Crystal & Space group & Method & Remark & Magnetic moment [Bohr magnetons per atom] \\
\hline
Ba2CoNi4Ge4 (barium cobalt nickel germanide) & C2/m, #12 & DFT (r2SCAN) & the magnetic order is undecided & 0.15 \\
Ba2GeSiP4 & Cmc21, #36 & DFT (r2SCAN) & - & 0.00 \\